Computed values

## cubic CoRu<sub>7</sub> (space group Fm-3m), keeping the CoNi<sub>7</sub> lattice
HSE results
magnetic moment: 0.05 μB per atom

## FeRh2Ge (space group Fm-3m), on the lattice of FeCo2Ge
r²SCAN results
magnetic moment: 0.89 μB per atom
experiment: unstrained FeRh2Ge (phase not stated): saturation moment per atom 0.547 μB (77 K, in 3 kOe)